DFT results

perovskite BaTiO3 with 4 Sr for Ba and 4 Zr for Ti in 8 formula units (one quasi-random cell, stress-free, space group P1) was studied in r2SCAN+rVV10 (remark: not checked against measurements), where its mean Zr–X distance (X = bonded atom) equals 2.081 Å, its shortest nearest-neighbour bond length at Zr sites equals 2.026 Å, its ECN of Zr equals 5.9, its largest Zr displacement magnitude u$_{max}$ from ideal positions equals 0.06 Å and its largest O displacement magnitude u$_{max}$ from ideal positions equals 0.42 Å.